| formula | symmetry | theory | formation energy [eV per atom] |
|---|---|---|---|
| MoSc2 | P4/nmm | r²SCAN+rVV10 | 0.05 |
| Ta4CoAs | P4/mcc | r²SCAN+rVV10 | -0.33 |
| SnCdCuAgSe4 | I-4 | r²SCAN+rVV10 | -0.41 |
| In2CdGeN4 | I-42m | r²SCAN+rVV10 | -0.14 |
| Th3Cs2Te6 | C2/m | r²SCAN+rVV10 | -1.40 |
| double perovskite MoNiBa2O6 | Fm-3m | r²SCAN+rVV10 | -2.59 |
| cubic lead zirconate | Pm-3m | PBE0 | -2.50 |
| InSbSe4 | P2/m | r²SCAN+rVV10 | -0.34 |
| Al4Fe3Mn | I4/mmm | r²SCAN | -0.21 |
| YLiSiO4 | P21/c | HSE | -3.15 |
| Al2ZnRh3 | P4/mmm | r²SCAN | -0.98 |
| CsNbN2 | Fd-3m | r²SCAN | -1.00 |
| FeNbGe | P-62m | r²SCAN | -0.35 |
| Cu5Mn | C2/m | r²SCAN | 0.00 |
| NaC6O3N3H15Br | P31c | HSE06+D3 | -0.50 |
| IrTa8 | R-3 | optB86b-vdW | -0.19 |